Computed values

Within r2SCAN+rVV10, the band of the skeletal bend at W bonded to five F and two O (mixed with the Hf-F stretch of F bonded to Hf and W; skeletal bend at Hf bonded to F and six O; the 2nd highest in wavenumber of 3 such; 3 modes per cell) at the reacting site after the step O-H* + WF6 → O-WF5* + HF on HfO2(-111) (monoclinic, hydroxylated, terminal OH 2.3/nm², bridging OH 2.3/nm²) (in-plane cell area of 1.3 nm²) (remark: the product may have lower forms; less sure, as it couples to atoms that were held) is found to have a fraction of the band's vibrational character from the assigned motion of 35 %.
Within rev-vdW-DF2, a layer of atomic F on the Cu(111) surface (9.9 F atoms/nm²) (remark: this method missed its lab check on pure metals) is found to have a mean adsorption energy per F atom (F taken from gaseous HF minus ½ H2, negative if exothermic) of -0.10 eV.
an isolated S⁰–Sb⁰ atom pair (energetically most favorable electronic state identified) was studied in scalar-relativistic r2SCAN, where its energy gap between the two lowest electronic configurations found at 0.45 Å equals 0.97 eV, its energy gap between the two lowest electronic configurations found at 0.5 Å equals 0.29 eV and its energy gap between the two lowest electronic configurations found at 0.6 Å equals 0.55 eV.
Within PBEsol ΔSCF on r2SCAN+rVV10 geometries, a Cl atom (bonded to Si of the surface) of reacted SiHCl3 (split into Cl2H2OSi (with OH from the slab, with no bond to the surface) and Cl (on Si)) on dimerized Si(100) (2×1) fully covered by OH/H pairs, one per dimer, with the OH groups in line along one side of the row (at a coverage of 0.85/nm²) (remark: not checked against measurements; other products may be lower) is found to have an E_B(Cl 2p3/2) − E_B(Cl 2p3/2, Cl bonded to Si in SiHCl3 gas) of -3.06 eV.
Within r2SCAN, a vanadium-on-Zn substitution in wurtzite zinc oxide (P63mc) (charge +3, atom: O with 1 V at 1.74 Å and 3 Zn at 2.19 Å, 1.7 Å from the defect) is found to have a QTAIM atomic charge of O in the ground state of -1.11 e and a shift in the QTAIM atomic charge of O from its value in the defect-free crystal of 0.16 e.
layered h-GaN (constrained flat) with 25% Sc on the cation sublattice and the dopants restricted to every other c-plane (unstrained Ga36Sc12N48 supercell) was studied in HSE06 on r2SCAN+rVV10 geometries (remark: not checked against measurements), where its energy relative to the wurtzite phase equals 291.1 meV per formula unit.
Hafnium on the tungsten sublattice at the γ_us configuration for (112) slip by 1/2[11-1] in cubic W (tungsten) (Im-3m) was studied in PBEsol on r2SCAN geometries (remark: not checked against measurements), where its segregation energy at the site closest to the fault plane (negative = bound) equals -0.157 eV.
Within HSE06 on r2SCAN geometries, an In atom (bonded to 6 O; 3.14 Å from the defect) at interstitial H (charge +1; as a hydroxyl; nearest metals In at 2.5 Å, In at 2.6 Å, In at 2.6 Å, In at 2.9 Å and In at 3.1 Å) in amorphous In-Ga-Zn oxide (In:Ga:Zn = 10:1:1) (remark: such values missed their lab check, which had only other elements; a learned potential made the glass) is found to have an indium-115 quadrupolar coupling C_Q of 229 MHz.